Calculated properties

- ferroelectric o-phase (Pca21) Hf0.5Zr0.5O2 (001) layer between two grounded Ti-terminated TiN (111) contacts, 8 cation planes thick, ordered alloy, rock-salt TiN strained to fit the film, abrupt single-domain model, polarization counted from cubic fluorite, with 1/2 O removed and 1/2 F added for each outermost cation at its top interface, polarized toward the top interface: PBEsol on r2SCAN+rVV10 geometries (remark: the same calculation in HSE06 missed its lab check) electron barrier height for polarization directed away from the interface 0.75 eV, Schottky barrier for electrons Φ_Bn (P toward the contact) 0.66 eV, p-type Schottky barrier with polarisation pointing away from the interface 3.29 eV, depth of the valence-band maximum below the electrode Fermi level (P toward the interface) 3.38 eV
- V_Si near the Si3N4/Si(111) interface, 4.6 Å into the Si from interface 1, Si coordination 4: HISS (remark: one site in one model; one charge is only metastable; a nearby site is lower; a lower state of another sort isn't counted; not converged with the cell's size; the same calculation in HSE06 missed its lab check) thermodynamic transition level ε(-1/-2) relative to the Si valence band maximum 1.66 eV
- gas-phase proton-transfer reaction In(CH3)2F + HF → In(CH3)F2 + CH4: r2SCAN-D4//ωB97X-D3(BJ) 298 K reaction enthalpy -86.6 kJ/mol
- monoclinic hafnium oxide (P21/c), Ca–Cu defect pair (Ca_Hf–Cu_i), charge +2, spin 1/2, about C1 symmetry, nucleus: Cu with 4 O at 1.80 to 1.83 Å, 1 Ca at 2.56 Å and 1 Hf at 2.60 Å, part of the defect, 3.86 Å from the atom with the most spin: PBEsol on HSE06 geometries integrated spin magnetization in the atom's Voronoi volume 0.003 electrons
- CH2C(C)CH2/Ni2Al3(10-11) (Al-terminated): rev-vdW-DF2 d_min(C–Al), adsorbate C to surface Al 1.95 Å, d_max(C-C) within the adsorbate 1.46 Å, maximum C-H bond length within the adsorbate 1.10 Å
- Ga impurity at the (10-12) symmetric tilt boundary with [1-210] tilt axis in hexagonal close-packed Ru, areal solute density 1/0.69 nm⁻²: r2SCAN meta-GGA (remark: this method missed its lab check) E_seg at the most favorable segregation site, relative to a substitutional site in bulk Ru (negative if bound) -0.64 eV
- amorphous In-Zn oxide (In:Zn = 2:1), O atom (bonded to 4 In; 3.95 Å from the defect) at an O vacancy (charge 0; the missing O was bonded to 2 In and 1 Zn; nearest metals In at 1.5 Å, In at 1.9 Å, Zn at 2.1 Å, Zn at 3.6 Å and In at 3.6 Å): HSE06 on r2SCAN geometries (remark: such values missed their lab check; a learned potential made the glass; includes a lasting rearrangement of the glass) electric quadrupole coupling constant C_Q of the O-17 nucleus 2.65 MHz
- hydrogen transfer to the surface (CH2CHCH2* → CH2CCH2* + H*) on Si-terminated NiSi2(111) with an initial Si adatom density of 2.6 nm⁻², cell cross-section 1.15 nm^2: harmonic transition-state theory on rev-vdW-DF2 (remark: this method missed its lab check on clean surfaces' barriers; the surface itself rearranges) log10 of the forward rate constant in s⁻¹ at 200 °C -0.4, log10 of the forward rate constant in s⁻¹ at 300 °C 2.2, log10 of the forward rate constant in s⁻¹ at 400 °C 4.0, log10 of the backward rate constant in site⁻¹ s⁻¹ at 300 °C and unit coverages 0.4
- MFM capacitor at 0 V (ferroelectric: tetragonal P4mm KNbO3 (001), both electrodes: Pt (001)), 16 cation layers, NbO2-terminated bottom and KO-terminated top, fcc Pt strained to match the film, abrupt interfaces, single domain, polarization up after spontaneous reversal from down: LDA on r2SCAN+rVV10 geometries (remark: not checked against measurements; a band edge is near the Fermi level in r2SCAN+rVV10, so carriers may spill into the film) out-of-plane electric field E_z inside the film (negative if antiparallel to P) 0.0 MV/cm
- Au_3 cluster on W(110) with a 1/2 ML (2×1) O overlayer in threefold hollows, putative global minimum, unreacted with the surface: r2SCAN+rVV10 (remark: this method missed its lab check) cluster binding energy per atom vs. separated adatoms on the surface (positive = bound) 0.15 eV, energy cost of splitting off one atom as an isolated adatom 0.29 eV, formation energy per atom relative to the bulk metal 0.18 eV, cohesive energy per atom of the adsorbed cluster, including its bonding to the surface, vs. free atoms (positive = bound) 3.64 eV
- GaSb (F-43m) with B replacing 3.12% of the Ga atoms (5.5×10²⁰ cm⁻³), without spin-orbit coupling, r2SCAN+rVV10 cell size and shape kept as before doping, periodically spaced neutral dopants: TASK on r2SCAN geometries (remark: not checked against measurements) number of free carriers each dopant contributes to the host bands 0.00
- N-site Pb substitutional in a freestanding hexagonal BN sheet: rev-vdW-DF2 (remark: the conduction band edge is a weakly bound state; such values missed their lab check) (2+/1+) charge transition level below the CBM 6.26 eV, (1+/0) charge transition level below the CBM 3.42 eV, (0/1-) charge transition level below the CBM 1.19 eV
- diffusion of the interstitial H along the Σ5 (210)[001] symmetric tilt grain boundary in diamond-cubic Si, q = 0: r2SCAN meta-GGA (remark: not checked against measurements) defect segregation energy E_seg, referenced to the same defect in bulk silicon (negative if bound) -0.41 eV
- R3m γ-InSe with 6.25% Br_Se (Br concentration 1.1×10²¹ cm⁻³), bulk layered compound, periodically repeated neutral dopant, 3-fold In-coordinated site in the top half of its layer along z, undoped r2SCAN+rVV10 lattice parameters, site symmetry 3m, scalar-relativistic: HSE06 on r2SCAN+rVV10 geometries (remark: not checked against measurements; another form is close in energy, and other methods may prefer it; unreliable, as the coarse k-mesh may polarize the carriers falsely; its carriers are neither clearly free nor bound) total magnetic moment per dopant 0.87 μB, Br magnetic moment 0.04 μB, spin moment on the atoms adjacent to Br 0.15 μB
- H3PO4-induced splitting of In(OH)F(H2O)-NHIn(OH)2(H2O) (InN model cluster) at its In–N bond under aqueous conditions, explicit solvation by 3 further H2O, 1 mol dm⁻³ etchant, mechanism in which the metal first coordinates the new ligand: r2SCAN-D4/SMD//B3LYP-D4 (remark: this method missed its lab check; the metal has fewer neighbors than in many solids, so may react far more easily than its film; the metal may hold too few waters; ωB97M-V's barriers on metals are below measured ones; forms with a further bridge, which can be much lower, were left out) activation free energy at 25 °C (largest rise from the reactants or any earlier minimum, on or off the pathway) 73.7 kJ/mol, log10(k_Eyring/s⁻¹) per bond at 25 °C with 1 mol/L etchant -0.1
- gaseous SbBr2, name: antimony dibromide: binary-encounter-Bethe (BEB) theory on G0W0 levels//ωB97X-D3(BJ) (remark: not checked against measurements) ⟨σ_ion v⟩ for Maxwellian electrons at kT_e = 2 eV 6.9e-16 m³/s, ⟨σ_ion v⟩ for Maxwellian electrons at kT_e = 3 eV 4.9e-15 m³/s, ⟨σ_ion v⟩ for Maxwellian electrons at kT_e = 5 eV 2.7e-14 m³/s, ⟨σ_ion v⟩ for Maxwellian electrons at kT_e = 10 eV 1.2e-13 m³/s